{"formula": "Zr6MnSn2", "sg": "P-62m, hexagonal", "case": "at 8 GPa", "xc": "PBEsol+DMFT", "largest long-lived d-shell local moment in the paramagnetic state [Bohr magnetons]": 0.345, "maximum equal-time d-shell moment [Bohr magnetons]": 1.996, "quasi-particle mass in units of the bare band mass": 1.072}
{"formula": "FeIr2Co", "sg": "Pmmn", "case": "+1% biaxial strain in the (001) plane", "xc": "PBEsol+DMFT", "largest long-lived d-shell local moment in the paramagnetic state [Bohr magnetons]": 1.401, "maximum equal-time d-shell moment [Bohr magnetons]": 2.201, "quasi-particle mass in units of the bare band mass": 2.241}
{"formula": "TaNbCo5Ni", "sg": "P4/mmm", "xc": "PBEsol+DMFT", "largest long-lived d-shell local moment in the paramagnetic state [Bohr magnetons]": 0.237, "maximum equal-time d-shell moment [Bohr magnetons]": 1.726, "quasi-particle mass in units of the bare band mass": 1.507}
{"formula": "Ni3Ga", "sg": "I4/mmm", "xc": "PBEsol+DMFT", "largest long-lived d-shell local moment in the paramagnetic state [Bohr magnetons]": 0.215, "maximum equal-time d-shell moment [Bohr magnetons]": 1.019, "quasi-particle mass in units of the bare band mass": 1.696}
{"formula": "Mn2Rh3Ge", "sg": "P-3m1, trigonal", "case": "at 9 GPa", "xc": "PBEsol+DMFT", "largest long-lived d-shell local moment in the paramagnetic state [Bohr magnetons]": 3.819, "maximum equal-time d-shell moment [Bohr magnetons]": 3.938}
{"formula": "SrCu3O4", "sg": "Pm-3n, cubic", "case": "on the lattice of CaCu3O4", "xc": "PBEsol+DMFT", "largest long-lived d-shell local moment in the paramagnetic state [Bohr magnetons]": 0.803, "maximum equal-time d-shell moment [Bohr magnetons]": 0.926}
{"formula": "VPtGa", "sg": "Cmcm, orthorhombic", "case": "-3% uniaxial strain along [010]", "xc": "PBEsol+DMFT", "largest long-lived d-shell local moment in the paramagnetic state [Bohr magnetons]": 1.143, "maximum equal-time d-shell moment [Bohr magnetons]": 2.200, "quasi-particle mass in units of the bare band mass": 2.019}
{"formula": "SrMnP", "sg": "P4/nmm, tetragonal", "case": "at 4.5 GPa", "xc": "PBEsol+DMFT", "largest long-lived d-shell local moment in the paramagnetic state [Bohr magnetons]": 1.480, "maximum equal-time d-shell moment [Bohr magnetons]": 2.340, "quasi-particle mass in units of the bare band mass": 2.960}
{"formula": "TiIrCuIn", "sg": "F-43m, cubic", "xc": "PBEsol+DMFT", "largest long-lived d-shell local moment in the paramagnetic state [Bohr magnetons]": 0.176, "maximum equal-time d-shell moment [Bohr magnetons]": 1.577, "quasi-particle mass in units of the bare band mass": 1.114}
{"formula": "Mn2S3 (manganese(III) sulfide)", "sg": "R-3c, rhombohedral", "xc": "PBEsol+DMFT", "largest long-lived d-shell local moment in the paramagnetic state [Bohr magnetons]": 3.030, "maximum equal-time d-shell moment [Bohr magnetons]": 3.349}
{"formula": "Ti5Mn4Co", "sg": "P4/mmm, tetragonal", "xc": "PBEsol+DMFT", "largest long-lived d-shell local moment in the paramagnetic state [Bohr magnetons]": 0.475, "maximum equal-time d-shell moment [Bohr magnetons]": 1.972, "quasi-particle mass in units of the bare band mass": 1.390}
{"formula": "Cu2ZnTiS2Se2", "sg": "C2, monoclinic", "xc": "PBEsol+DMFT", "largest long-lived d-shell local moment in the paramagnetic state [Bohr magnetons]": 0.036, "maximum equal-time d-shell moment [Bohr magnetons]": 1.484}
{"formula": "Co3Ni5B8", "sg": "Cm, monoclinic", "xc": "PBEsol+DMFT", "largest long-lived d-shell local moment in the paramagnetic state [Bohr magnetons]": 0.177, "maximum equal-time d-shell moment [Bohr magnetons]": 1.422, "quasi-particle mass in units of the bare band mass": 1.271}
{"formula": "Fe2Pd7", "sg": "P-31m", "xc": "PBEsol+DMFT", "largest long-lived d-shell local moment in the paramagnetic state [Bohr magnetons]": 2.959, "maximum equal-time d-shell moment [Bohr magnetons]": 3.074}
{"formula": "VPt3", "sg": "Pm-3m", "xc": "PBEsol+DMFT", "largest long-lived d-shell local moment in the paramagnetic state [Bohr magnetons]": 1.321, "maximum equal-time d-shell moment [Bohr magnetons]": 2.201, "quasi-particle mass in units of the bare band mass": 2.051}
{"formula": "HfZr2Ni4Ge4", "sg": "Immm, orthorhombic", "case": "+1% uniaxial strain along [100]", "xc": "PBEsol+DMFT", "largest long-lived d-shell local moment in the paramagnetic state [Bohr magnetons]": 0.059, "maximum equal-time d-shell moment [Bohr magnetons]": 1.001, "quasi-particle mass in units of the bare band mass": 1.200}
{"formula": "MnCu4ZnInGa", "sg": "P4/mmm, tetragonal", "xc": "PBEsol+DMFT", "largest long-lived d-shell local moment in the paramagnetic state [Bohr magnetons]": 3.277, "maximum equal-time d-shell moment [Bohr magnetons]": 3.461}
{"formula": "Hf2NbSe3Te3", "sg": "P3m1, trigonal", "xc": "PBEsol+DMFT", "largest long-lived d-shell local moment in the paramagnetic state [Bohr magnetons]": 0.303, "maximum equal-time d-shell moment [Bohr magnetons]": 1.767, "quasi-particle mass in units of the bare band mass": 1.151}
{"formula": "paramontroseite vanadium dioxide", "case": "-2% uniaxial strain along [001]", "xc": "PBEsol+DMFT", "largest long-lived d-shell local moment in the paramagnetic state [Bohr magnetons]": 0.707, "maximum equal-time d-shell moment [Bohr magnetons]": 1.586, "quasi-particle mass in units of the bare band mass": 2.124}
{"formula": "FeZr2Ga2", "sg": "P4/mbm, tetragonal", "case": "on the lattice of FeTi2Ga2", "xc": "PBEsol+DMFT", "largest long-lived d-shell local moment in the paramagnetic state [Bohr magnetons]": 0.726, "maximum equal-time d-shell moment [Bohr magnetons]": 1.924, "quasi-particle mass in units of the bare band mass": 1.787}
{"formula": "La4MnPdN4", "sg": "Cmmm, orthorhombic", "xc": "PBEsol+DMFT", "largest long-lived d-shell local moment in the paramagnetic state [Bohr magnetons]": 4.060, "maximum equal-time d-shell moment [Bohr magnetons]": 4.169}
{"formula": "TiSn3S8", "sg": "P3m1, trigonal", "xc": "PBEsol+DMFT", "largest long-lived d-shell local moment in the paramagnetic state [Bohr magnetons]": 0.058, "maximum equal-time d-shell moment [Bohr magnetons]": 1.413}
{"formula": "Ni3CuO", "sg": "Pm-3m, cubic", "xc": "PBEsol+DMFT", "largest long-lived d-shell local moment in the paramagnetic state [Bohr magnetons]": 0.231, "maximum equal-time d-shell moment [Bohr magnetons]": 1.014, "quasi-particle mass in units of the bare band mass": 1.863}
{"formula": "Ru3NiAl4", "sg": "Cmmm, orthorhombic", "xc": "PBEsol+DMFT", "largest long-lived d-shell local moment in the paramagnetic state [Bohr magnetons]": 0.085, "maximum equal-time d-shell moment [Bohr magnetons]": 1.369, "quasi-particle mass in units of the bare band mass": 1.164}
{"formula": "FeCo3Ni3", "sg": "R3m", "xc": "PBEsol+DMFT", "largest long-lived d-shell local moment in the paramagnetic state [Bohr magnetons]": 1.517, "maximum equal-time d-shell moment [Bohr magnetons]": 2.259, "quasi-particle mass in units of the bare band mass": 2.353}
{"formula": "IrNi6Cu5", "sg": "Immm, orthorhombic", "xc": "PBEsol+DMFT", "largest long-lived d-shell local moment in the paramagnetic state [Bohr magnetons]": 0.239, "maximum equal-time d-shell moment [Bohr magnetons]": 1.017, "quasi-particle mass in units of the bare band mass": 1.728}
{"formula": "ScTaRu", "sg": "Pmmm, orthorhombic", "xc": "PBEsol+DMFT", "largest long-lived d-shell local moment in the paramagnetic state [Bohr magnetons]": 0.048, "maximum equal-time d-shell moment [Bohr magnetons]": 1.468, "quasi-particle mass in units of the bare band mass": 1.024}
{"formula": "FePbGe", "sg": "P4/mbm", "xc": "PBEsol+DMFT", "largest long-lived d-shell local moment in the paramagnetic state [Bohr magnetons]": 1.692, "maximum equal-time d-shell moment [Bohr magnetons]": 2.283, "quasi-particle mass in units of the bare band mass": 4.194}
{"formula": "FeNi8Cu2", "sg": "C2/m, monoclinic", "xc": "PBEsol+DMFT", "largest long-lived d-shell local moment in the paramagnetic state [Bohr magnetons]": 2.475, "maximum equal-time d-shell moment [Bohr magnetons]": 2.719}
{"formula": "TiAlBr6", "sg": "R-3, rhombohedral", "xc": "PBEsol+DMFT", "largest long-lived d-shell local moment in the paramagnetic state [Bohr magnetons]": 1.004, "maximum equal-time d-shell moment [Bohr magnetons]": 1.452}
{"formula": "NiTa2O6 (nickel tantalate)", "sg": "P-421m, tetragonal", "xc": "PBEsol+DMFT", "largest long-lived d-shell local moment in the paramagnetic state [Bohr magnetons]": 1.860, "maximum equal-time d-shell moment [Bohr magnetons]": 1.905}
{"formula": "C10H14FeN4O12", "sg": "P-1, triclinic", "xc": "PBEsol+DMFT", "largest long-lived d-shell local moment in the paramagnetic state [Bohr magnetons]": 3.857, "maximum equal-time d-shell moment [Bohr magnetons]": 3.880}